orthorhombic WV$_2$Si$_6$ [C222, #21]
functional: vdW-DF3-opt1
remark: doubtful: it includes the strain energy of another functional's geometry
formation energy from the elements: -0.42 eV per atom

tetragonal ZnPd$_4$Pt$_4$(100) surface [I4/mmm, #139], 8.2 Å film
functional: r2SCAN meta-GGA
electronic density of states near the Fermi level (within about 0.2 eV): 1.255 states/eV per atom

Pt4NiAl2Co3 [Amm2]
functional: r2SCAN meta-GGA
formation energy from the elements: -0.49 eV per atom

tetragonal GaFeCr$_2$N [P4/mmm, #123]
functional: PBEsol+DMFT
max. long-lived d moment (PM state): 2.101 Bohr magnetons
largest instantaneous d-shell moment m$_{inst}$: 2.837 Bohr magnetons